Simulation summary

1. orthorhombic SrPbNd₄O₈ in Amm2, No. 38: GGA-PBE largest spin moment on one atom 2.882 μB
2. rhombohedral ScBi₂RuO₆ in R3, No. 146: PET-OMat-S (machine-learned potential) (remark: without LO-TO splitting) top optical phonon 612 cm⁻¹
3. trigonal elemental selenium, +1% uniaxial strain along [0001]: PBE+D3(BJ) lattice constant a 4.018 Å, lattice constant c 5.185 Å, density 5.426 g/cm³, mean distance to the nearest neighbour 2.449 Å, shortest distance from Se to its first shell of neighbours 2.449 Å, longest distance from Se to its first shell of neighbours 2.449 Å [expt.: unstrained Se (grey, P3121): density 4.8 g/cm³ (298 K); unstrained Se (hexagonal, P3121): a = 4.366, c = 4.959 Å (298 K)]
4. orthorhombic ScBN₂ in Pna2₁, No. 33, at 5 GPa: PBE0 calculated smallest direct gap 3.912 eV